First-principles data

We ran PBE0 on trigonal BInN3Sc (space group P3m1, No. 156) and found that its calculated band gap is 2.96 eV.